DFT results

bare cubic TaN(100), distorted, reaction Ru(acac)3 → Ru(acac)2* + acac* (Ru(acac)3 = tris(acetylacetonato)ruthenium), 10 Pa gas pressure, 1.54 nm² cell by transition-state theory on rev-vdW-DF2//r²SCAN+rVV10 (remark: this method missed its lab check on sticking probabilities; crowded by its periodic images; from a constrained structure, not a true saddle; its electronic state is in doubt; the adsorbed molecule has a nearly broken bond; the ideal slab's distortion is peculiar to this cell; with estimated vibrations) -> Arrhenius activation energy at 250 °C, relative to the adsorbed state 0.50 eV, log10 k_fwd (k_fwd in s⁻¹, adsorbed reactant) at 250 °C 7.2
amorphous SiO2 with 4.1 OH per nm², reaction O-H* + TiI4 → O-TiI3* + HI at a full inhibitor layer of (dimethylamino)trimethylsilane (bound by SiMe3(NMe2) + H* → SiC3H9* + C2H7N; 2.8 per nm²), less one molecule per cell,, 1.45 nm² cell, gas at 10 Pa by transition-state theory on HSE06-D3(BJ)//r²SCAN+rVV10 (remark: not checked against measurements; one patch of a glass that a learned potential made; the slab has a lower form; with estimated vibrations) -> Arrhenius activation energy at 400 °C, relative to the adsorbed state 0.74 eV, log10 k_fwd (k_fwd in s⁻¹, adsorbed reactant) at 400 °C 7.4, log10(k_−1/s⁻¹) for the reverse step at 400 °C 9.5, 400 °C desorption rate constant of the gaseous product, as log10(k/s⁻¹) 12.9, log10 of the reactive uptake coefficient at 400 °C -4.9
rutile SnO2(110) bearing 4.7 on-top (terminal) OH and 4.7 bridging OH per square nanometre, reaction O-H* + Ru(tmm)(CO)3 → O-Ru(CO)3(tmm·H)* (Ru(tmm)(CO)3 = tricarbonyl(trimethylenemethane)ruthenium) at a full inhibitor layer of (dimethylamino)trimethylsilane (bound by SiMe3(NMe2) + H* → SiC3H9* + C2H7N; 2.3 per nm²), less one molecule per cell,, 10 Pa gas pressure, 1.29 nm² cell by transition-state theory on optB88-vdW//r²SCAN+rVV10 (remark: not checked against measurements; sensitive to the slab's thickness; with estimated vibrations) -> Arrhenius activation energy at 250 °C, relative to the adsorbed state 1.24 eV, log10 k_fwd (k_fwd in s⁻¹, adsorbed reactant) at 250 °C 0.8, log10(k_−1/s⁻¹) for the reverse step at 250 °C 2.0, log10 of the one-way (forward) rate per site in s⁻¹ at 250 °C, with no reverse reaction -5.2
amorphous TiO2 surface with an OH density of 4.1 nm⁻², reaction Ru(cymene)(chd) → Ru(cymene)* + chd (Ru(cymene)(chd) = (1,3-cyclohexadiene)(p-cymene)ruthenium), 10 Pa gas pressure, 1.46 nm² cell by transition-state theory on optB88-vdW//r²SCAN+rVV10 (remark: r2SCAN+rVV10 missed its lab check on sticking probabilities; a higher saddle may lie on the way; a lower path may exist; a spin crossing wasn't calculated; one patch of a glass that a learned potential made; the saddle covers only part of the step) -> Arrhenius activation energy at 250 °C, relative to the adsorbed state 1.73 eV, log10 k_fwd (k_fwd in s⁻¹, adsorbed reactant) at 250 °C -2.9, log10(k_−1/s⁻¹) for the reverse step at 250 °C 8.2, log10 of the reactive uptake coefficient at 250 °C -8.0
NH/TiN(111) (1 ML, adsorbed at the next-layer N sites), reaction N-H* + Hf(OtBu)4 → N-Hf(OtBu)3* + tBuOH (Hf(OtBu)4 = tetrakis(tert-butoxo)hafnium), 10 Pa gas pressure, 1.47 nm² cell by transition-state theory on rev-vdW-DF2//r²SCAN+rVV10 (remark: this method missed its lab check on sticking probabilities; the saddle covers only part of the step) -> Arrhenius activation energy at 250 °C, relative to the adsorbed state 0.93 eV, log10 k_fwd (k_fwd in s⁻¹, adsorbed reactant) at 250 °C 1.3, log10(k_−1/s⁻¹) for the reverse step at 250 °C 9.9, log10 of the reactive uptake coefficient at 250 °C -11.1
OH-covered wurtzite CoO(0001) (5.7 bridging OH/nm²) as a model for the native oxide on Co, reaction Ru(EtCp)2 → C14H17Ru* + H* (by C-H scission, and then H2O leaves to the gas; Ru(EtCp)2 = bis(ethylcyclopentadienyl)ruthenium) at a full inhibitor layer of (dimethylamino)trimethylsilane (bound by SiMe3(NMe2) + H* → SiC3H9* + C2H7N; 2.8 per nm²), 10 Pa gas pressure, 1.40 nm² cell by transition-state theory on rev-vdW-DF2//r²SCAN+rVV10 (remark: not checked against measurements; from a constrained structure, not a true saddle; the highest top is that of the by-product's leaving; the true top may be higher; this method nearly closes the oxide's gap; with estimated vibrations) -> Arrhenius activation energy at 250 °C, relative to the adsorbed state 2.77 eV, log10 k_fwd (k_fwd in s⁻¹, adsorbed reactant) at 250 °C -13.5, log10 of the reactive uptake coefficient at 250 °C -27.5
bare Ru(10-10), reaction Ru(EtCp)2 → C14H17Ru* + H* (by C-H scission; Ru(EtCp)2 = bis(ethylcyclopentadienyl)ruthenium) at a full inhibitor layer of (dimethylamino)trimethylsilane (bound by SiMe3(NMe2) → SiC5H14N* + ½ H2; 2.2 per nm²), less one molecule per cell,, 0.92 nm² cell, gas at 10 Pa by transition-state theory on r²SCAN+rVV10 (remark: not checked against measurements; crowded by its periodic images; its electronic state is in doubt; r2SCAN+rVV10's magnetism here may be an artefact; with estimated vibrations) -> Arrhenius activation energy at 250 °C, relative to the adsorbed state 0.44 eV, log10 of the prefactor of the reaction from the adsorbed state in s⁻¹ at 250 °C 13.6, log10 k_fwd (k_fwd in s⁻¹, adsorbed reactant) at 250 °C 9.3
clean Mo(110), reaction C11H19O2* + H2 → Hthd + H* at a full inhibitor layer of 2,2,6,6-tetramethyl-3,5-heptanedione (enol) (bound by Hthd → C11H19O2* + ½ H2; 1.3 per nm²), 10 Pa gas pressure, 1.54 nm² cell by transition-state theory on rev-vdW-DF2//r²SCAN+rVV10 (remark: r2SCAN+rVV10 missed its lab check on layers' densities and losses; a bond of the adsorbed molecule is much longer than in the gas; a higher saddle may lie on the way) -> Arrhenius activation energy at 250 °C, relative to the adsorbed state 1.03 eV, log10 k_fwd (k_fwd in s⁻¹, adsorbed reactant) at 250 °C 2.4
amorphous HfO2 surface with an OH density of 6.7 nm⁻², reaction O-H* + HfCp(NMe2)3 → O-Hf(C5H5)(NMe2)2* + HNMe2 (HfCp(NMe2)3 = (cyclopentadienyl)tris(dimethylamido)hafnium) at a full inhibitor layer of trimethoxy(phenyl)silane (bound by SiPh(OMe)3 + H* → SiC8H11O2* + CH4O; 2.5 per nm²), less one molecule per cell,, 10 Pa gas pressure, 1.19 nm² cell by transition-state theory on r²SCAN+rVV10 (remark: not checked against measurements; a surface atom is drawn up, over an unknown barrier; an unconfirmed saddle; one patch of a glass that a learned potential made; the reference layer relaxed to a lower form; the top may be a constrained point on the way into the layer; with estimated vibrations) -> Arrhenius activation energy at 250 °C, relative to the adsorbed state 1.33 eV, log10 of the prefactor of the reaction from the adsorbed state in s⁻¹ at 250 °C 10.7, log10 k_fwd (k_fwd in s⁻¹, adsorbed reactant) at 250 °C -2.1, log10(k_−1/s⁻¹) for the reverse step at 250 °C 7.5, log10 of the reactive uptake coefficient at 250 °C -11.8
clean Cu(111), reaction Ru(tmm)(CO)3 → C7H5O3Ru* + H* (by C-H scission; Ru(tmm)(CO)3 = tricarbonyl(trimethylenemethane)ruthenium), 10 Pa gas pressure, 0.88 nm² cell by transition-state theory on optB88-vdW//r²SCAN+rVV10 (remark: r2SCAN+rVV10 missed its lab check on sticking probabilities; a lower, reacted state exists) -> Arrhenius activation energy at 250 °C, relative to the adsorbed state 0.65 eV, log10 k_fwd (k_fwd in s⁻¹, adsorbed reactant) at 250 °C 7.6, log10(k_−1/s⁻¹) for the reverse step at 250 °C 9.3, log10 of the reactive uptake coefficient at 250 °C -9.5
amorphous Al2O3 surface with an OH density of 7.2 nm⁻², reaction O-H* + WOCl4 → O-WOCl3* + HCl at a full inhibitor layer of (dimethylamino)trimethylsilane (bound by SiMe3(NMe2) + H* → SiC3H9* + C2H7N; 2.7 per nm²), less one molecule per cell,, 10 Pa gas pressure, 1.11 nm² cell by transition-state theory on HSE06-D3(BJ)//r²SCAN+rVV10 (remark: not checked against measurements; one patch of a glass that a learned potential made; the slab has a lower form; with estimated vibrations) -> Arrhenius activation energy at 400 °C, relative to the adsorbed state 0.57 eV, log10 k_fwd (k_fwd in s⁻¹, adsorbed reactant) at 400 °C 9.0, log10(k_−1/s⁻¹) for the reverse step at 400 °C 6.5, 400 °C desorption rate constant of the gaseous product, as log10(k/s⁻¹) 13.0, log10 of the reactive uptake coefficient at 400 °C 0.0
clean W(110), reaction HfCl4 → HfCl3* + Cl* at a full inhibitor layer of 1,2-ethanedithiol (bound by ethanedithiol → C2H5S2* + ½ H2; 3.4 per nm²), less one molecule per cell,, 10 Pa gas pressure, 1.48 nm² cell by transition-state theory on r²SCAN+rVV10 (remark: not checked against measurements; an unconfirmed saddle; with estimated vibrations) -> Arrhenius activation energy at 250 °C, relative to the adsorbed state 0.41 eV, log10 of the prefactor of the reaction from the adsorbed state in s⁻¹ at 250 °C 13.1, log10 k_fwd (k_fwd in s⁻¹, adsorbed reactant) at 250 °C 9.1, log10(k_−1/s⁻¹) for the reverse step at 250 °C 12.6, log10 of the one-way (forward) rate per site in s⁻¹ at 250 °C, with no reverse reaction 4.1
Si0.5Ge0.5(100)(2×1) at 1 ML Cl coverage (one Cl on each dimer atom), reaction Cl* + PH2(tBu) → PH(tBu)* + HCl (PH2(tBu) = (tert-butyl)phosphine), 10 Pa gas pressure, 1.22 nm² cell by transition-state theory on optB88-vdW//r²SCAN+rVV10 (remark: r2SCAN+rVV10 missed its lab check on sticking probabilities; a lower, reacted state exists; one random arrangement of the alloy) -> Arrhenius activation energy at 250 °C, relative to the adsorbed state 0.72 eV, log10 k_fwd (k_fwd in s⁻¹, adsorbed reactant) at 250 °C 6.5, log10(k_−1/s⁻¹) for the reverse step at 250 °C 12.8, log10 of the reactive uptake coefficient at 250 °C -8.2
hydroxylated monoclinic ZrO2(-111), with 4.5 bridging OH per nm², carrying the product of Ru(chd)(CO)3 → Ru(chd)(CO)2* + CO, reaction Ru(chd)(CO)2* + H2 → Ru(chd)(CO)2(H2) (which leaves the surface), 10 Pa gas pressure, 1.33 nm² cell by transition-state theory on ωB97M-V//r²SCAN+rVV10 (remark: not checked against measurements) -> Arrhenius activation energy at 250 °C, relative to the adsorbed state 0.81 eV, log10 k_fwd (k_fwd in s⁻¹, adsorbed reactant) at 250 °C 4.6, log10(k_−1/s⁻¹) for the reverse step at 250 °C 8.7, Arrhenius desorption energy E_des of the gaseous product, T = 250 °C 0.61 eV, 250 °C desorption rate constant of the gaseous product, as log10(k/s⁻¹) 11.8, log10 of the reactive uptake coefficient at 250 °C -8.1
β-Si3N4(0001) with 6.0 OH and 6.0 NH per nm², carrying the product of O-H* + Ru(EtCp)(NC4H4) → O-Ru(EtCp)* + pyrrole, reaction Ru(EtCp)* + H2 → RuH(EtCp)* + H* (with that H on an atom that held the fragment), 10 Pa gas pressure, 1.50 nm² cell by transition-state theory on HSE06-D3(BJ)//r²SCAN+rVV10 (remark: not checked against measurements; the slab has a lower form) -> Arrhenius activation energy at 250 °C, relative to the adsorbed state 1.03 eV, log10 k_fwd (k_fwd in s⁻¹, adsorbed reactant) at 250 °C 3.0, log10(k_−1/s⁻¹) for the reverse step at 250 °C 8.1, log10 of the one-way (forward) rate per site in s⁻¹ at 250 °C, with no reverse reaction -1.9
unpassivated (010)-oriented NiSi (Pnma axes, with b the smallest lattice constant), reaction Hf(NEtMe)4 → C12H31HfN4* + H* (by C-H scission; Hf(NEtMe)4 = tetrakis(ethylmethylamido)hafnium), 10 Pa gas pressure, 2.26 nm² cell by transition-state theory on r²SCAN+rVV10 (remark: this method missed its lab check on sticking probabilities; the slab has a lower form; with estimated vibrations) -> Arrhenius activation energy at 250 °C, relative to the adsorbed state 1.04 eV, log10 of the prefactor of the reaction from the adsorbed state in s⁻¹ at 250 °C 13.2, log10 k_fwd (k_fwd in s⁻¹, adsorbed reactant) at 250 °C 3.2, log10(k_−1/s⁻¹) for the reverse step at 250 °C 8.7, log10 of the reactive uptake coefficient at 250 °C 0.0